With r²SCAN, we obtain for CuLi₂AsS₄ in I-42m, No. 121 a computed Eg^dir of 1.288 eV.
With HSE06, we obtain for RbCsH₄N₂ in Pm, No. 6 (+3% biaxial strain in the (001) plane) a computed Eg^dir of 3.232 eV.
With HSE06, we obtain for Sn₂Pb₂MgTe₅ in Imm2, No. 44 a computed Eg^dir of 0.886 eV.
Calculations on Zn₂CdO₃ in P3m1, No. 156 with PBEsol (remark: doubtful: the gap is so narrow that the bands may be crossed or inverted) yield a computed Eg^dir of 0.049 eV.